Simulation summary

Task: estimate the r²SCAN result for antimony incorporated on the platinum sublattice in a sheet of platinum(IV) selenide (1 in 12).
Answer: ΔE_sub 1.1 eV

Q: What does LDA give for bismuth incorporated on the lead sublattice in rhombohedral PbB2GeO6 (No. 148) (1 in 4) (remark: doubtful: it includes the strain energy of another functional's geometry)?
A: The ΔE_sub is 2.4 eV.

Q: What does LDA give for bromine incorporated on the sulfur sublattice in trigonal ordered InSe0.75S0.25 (No. 156) (1 in 4) (remark: doubtful: it includes the strain energy of another functional's geometry)?
A: The ΔE_sub is 0.5 eV.

Task: estimate the GGA-PBEsol result for phosphorus incorporated on the selenium sublattice in tetragonal ordered ZnS0.5Se0.5 (No. 115) (under -0.8% of biaxial strain in the (001) plane, 1 in 8).
Answer: ΔE_sub 1.9 eV

Task: estimate the rev-vdW-DF2 result for antimony incorporated on the selenium sublattice (next to 3 Mo) in trigonal MoNbS2Se2 (No. 156) (1 in 8) (remark: doubtful: it includes the strain energy of another functional's geometry).
Answer: ΔE_sub 1.9 eV

Q: What does PBE+D3(BJ) give for Ge substituting for Sb in zinc-blende GaSb (F-43m) (1 in 16) (remark: doubtful: it includes the strain energy of another functional's geometry)?
A: The ΔE_sub is 0.3 eV.

Q: What does MACE-MPA-0 (machine-learned potential) give for indium incorporated on the tin sublattice in tetragonal SnPb3S4 (No. 123) (1 in 4)?
A: The ΔE_sub is 0.2 eV.

Task: estimate the PET-OMat-S (machine-learned potential) result for vanadium incorporated on the chromium sublattice in trigonal CrMo3N4 (No. 164) (1 in 4).
Answer: ΔE_sub -1.2 eV

Task: estimate the GGA-PBEsol result for As substituting for S (site 2 of 2) in Cd3SSe2 (R3) (1 in 4).
Answer: ΔE_sub 2.2 eV

Task: estimate the GGA-PBE result for mercury incorporated on the silver sublattice in rhombohedral CuAgBr2 (No. 160) (1 in 7).
Answer: ΔE_sub 0.2 eV

Task: estimate the r²SCAN result for nitrogen incorporated on the oxygen sublattice in wurtzite zinc monoxide (No. 186) (1 in 18).
Answer: ΔE_sub 4.8 eV

Q: What does GGA-PBE give for phosphorus incorporated on the nitrogen sublattice (next to 2 Nb and 4 Ti) in tetragonal Nb2Ti2CN3 (No. 139) (1 in 12) (remark: doubtful: it includes the strain energy of another functional's geometry)?
A: The ΔE_sub is 2.8 eV.

Q: What does LAK give for Pb substituting for Mo in Mo (Im-3m) (1 in 32) (remark: doubtful: it includes the strain energy of another functional's geometry)?
A: The ΔE_sub is 2.3 eV.

Q: What does r²SCAN give for P substituting for C (4-fold site) in WSiC2 (P63mc) (1 in 16) (remark: doubtful: it includes the strain energy of another functional's geometry)?
A: The ΔE_sub is -0.5 eV.

Task: estimate the GGA-PBEsol result for aluminum incorporated on the cadmium sublattice in trigonal ordered Cd0.5Zn0.5Te (No. 156) (1 in 9) (remark: doubtful).
Answer: ΔE_sub 0.7 eV

Q: What does GGA-PBE give for boron incorporated on the carbon sublattice in rhombohedral MgCNi3 (No. 166) (1 in 7)?
A: The ΔE_sub is -0.6 eV.

Q: What does SevenNet-l3i5 (machine-learned potential) give for boron incorporated on the carbon sublattice in rhombohedral Si2CGe (No. 160) (1 in 7) (remark: doubtful: it relaxed to a cell whose proportions differ from the given one's by over 8%)?
A: The ΔE_sub is -0.3 eV.

Task: estimate the RPBE result for copper incorporated on the nickel sublattice in tetragonal NiNb4Si (No. 124) (1 in 4) (remark: doubtful: it includes the strain energy of another functional's geometry).
Answer: ΔE_sub 0.9 eV

Task: estimate the rev-vdW-DF2 result for tin incorporated on the aluminum sublattice in trigonal AgSb2AlTe5 (No. 156) (1 in 4).
Answer: ΔE_sub 0.3 eV

Task: estimate the GGA-PBEsol result for Mn substituting for Re in W6Re (P-1) (1 in 4).
Answer: ΔE_sub 0.1 eV

Q: What does vdW-DF-cx give for germanium incorporated on the arsenic sublattice (next to 3 Ga and 1 In) in orthorhombic Ga2InAs3 (No. 44) (1 in 15) (remark: doubtful: it includes the strain energy of another functional's geometry)?
A: The ΔE_sub is 1.0 eV.

Q: What does r²SCAN give for indium incorporated on the tin sublattice (site 2 of 2) in monoclinic Sn2CuAg5 (No. 6) (1 in 8) (remark: doubtful: it includes the strain energy of another functional's geometry)?
A: The ΔE_sub is -0.4 eV.

Task: estimate the GGA-PBEsol result for vanadium incorporated on the tin sublattice in monoclinic SnGe2O6 (No. 15) (1 in 4).
Answer: ΔE_sub -1.7 eV

Task: estimate the PET-OMat-S (machine-learned potential) result for Pb substituting for Sb in NbGeSb (P4/nmm) (1 in 8).
Answer: ΔE_sub 1.0 eV

Q: What does optB86b-vdW give for gallium incorporated on the lithium sublattice (next to 4 Li, 1 Na and 3 Sc) in rhombohedral ScLi6Na (No. 166) (1 in 24) (remark: doubtful: it includes the strain energy of another functional's geometry)?
A: The ΔE_sub is -1.6 eV.

Task: estimate the PBE+D3 result for arsenic incorporated on the oxygen sublattice (6-fold site) in A-type lanthanum(III) oxide (1 in 18) (remark: doubtful: it includes the strain energy of another functional's geometry).
Answer: ΔE_sub 6.0 eV

Task: estimate the SCAN result for Bi substituting for Se (site 1 of 2) in SnSSe (P3m1) (1 in 8) (remark: doubtful: it includes the strain energy of another functional's geometry).
Answer: ΔE_sub 1.6 eV

Task: estimate the GGA-PBE result for P substituting for Si (next to 2 Ge and 2 Si) in GeSi5 (Imm2) (1 in 25).
Answer: ΔE_sub 0.3 eV

Task: estimate the GGA-PBE result for silver incorporated on the platinum sublattice in orthorhombic PtPdSrAs2 (No. 67) (1 in 6) (remark: doubtful: it includes the strain energy of another functional's geometry).
Answer: ΔE_sub 1.1 eV

Task: estimate the GGA-PBE result for indium incorporated on the silicon sublattice (site 1 of 2) in monoclinic ordered Ge1.5Si1.5N4 (No. 5) (1 in 6) (remark: doubtful: it includes the strain energy of another functional's geometry).
Answer: ΔE_sub 4.0 eV

Q: What does GGA-PBEsol give for sulfur incorporated on the nitrogen sublattice (site 4 of 4) in α-trisilicon tetranitride (1 in 16)?
A: The ΔE_sub is 4.7 eV.

Q: What does GGA-PBEsol give for Cd substituting for Mg (site 2 of 3) in MgZnO2 (Cm) (1 in 6)?
A: The ΔE_sub is 3.5 eV.